The (100) surface of Ra5N3 (C2/m) was studied in r²SCAN (remark: on (100), C nearest to N, H to N and Ra), where its r2SCAN activation energy for CH<sub>4</sub> dissociation from the gas phase equals 0.51 eV and its CH<sub>4</sub> dissociation TS energy (r2SCAN) equals 0.51 eV.